First-principles data

Q: What does DFT (PBEsol) give for hexagonal MgZr₃C₂ (P6₃/mmc)?
A: The atomic volume is 16.8 A^3/atom.